Calculated properties

Formula	System	Theory	Remark	Energetically favored charge state for a Fermi energy at the top of the bixbyite In2O3 valence band [e]	q_stable (EF = E_CBM of bixbyite In2O3) [e]
O vacancy in the near-interface region of amorphous Al2O3 on (001)-oriented bixbyite In2O3	distance into bixbyite In2O3 from interface 2: 2.5 Å, site with 4 In bonds	HISS	one site in one model; shallow levels aren't counted	2	0.00